First-principles data

Within GW (G0W0@PBE), ordered In0.5Ga0.25Al0.25N (space group P3m1, No. 156) (at 6 GPa) is found to have a calculated band gap of 1.30 eV.

WSeTe (space group P-6m2) was studied in GW (G0W0@PBEsol), where its calculated band gap equals 0.97 eV.

AuInBr4 (space group C2/m) was studied in HSEsol, where its calculated band gap equals 1.48 eV.

Within PBEsol, NaBaCeAsO6 (space group F-43m) is found to have a calculated band gap of 1.75 eV.

YRu2Si2 (space group I4/mmm) (at 8 GPa) was studied in PBEsol, where its calculated band gap equals 0.00 eV.

Within HSE03, SnWS2Se2 (space group P3m1, No. 156) is found to have a calculated band gap of 0.00 eV.

ordered PbHgS1.5Se0.5 (space group P3m1, No. 156) was studied in HSE06@PBE (remark: doubtful: the step to a band edge, which was taken from another method's bands, may not hold here), where its calculated band gap equals 1.01 eV.

Within PBE, cubic perovskite rubidium trifluorocadmate (+2.25% shear strain between [001] and [110]) is found to have a calculated band gap of 3.15 eV.

NaLaTi2O6 (space group P4/mmm) was studied in HSE06, where its calculated band gap equals 3.33 eV.

Within PBEsol, K2MnF4 (space group I4/mmm) (remark: doubtful) is found to have a calculated band gap of 1.99 eV.

Within HSE06, La2CdS4 (space group Fd-3m, No. 227) is found to have a calculated band gap of 2.03 eV. As measured, La2CdS4 (Th3P4 type, I-43d) has a band gap of 2.6 eV.

Within GLLB-SC, ordered W0.5Mo0.5Se0.25Te1.75 (space group P3m1, No. 156) is found to have a calculated band gap of 0.81 eV.

Within PBE0, Lu4Ti3O12 (space group R-3, No. 148) (-3% biaxial strain in the (0001) plane, other dimensions held) is found to have a calculated band gap of 5.54 eV.

wurtzite zinc monoselenide was studied in HSE06@PBE, where its calculated band gap equals 2.40 eV. In experiments on it, the band gap is 2.8 eV (wurtzite, 300 K, direct).

Within GLLB-SC, HCl (space group Cmc21) is found to have a calculated band gap of 9.82 eV.

CuAu-I Ga0.5Al0.5As was studied in WC, where its calculated band gap equals 0.94 eV.